Calculated properties

ZnSnSb2(110) [I-42d] covered by NdMg2(110) [Fd-3m] was studied in r2SCAN+rVV10 (remark: this method failed a lab check: work of separation), where its work of separation equals 1.90 J/m².
YIn on CdZnTe2(110) was studied in DFT-r2SCAN, where its interface energy equals -0.68 J/m².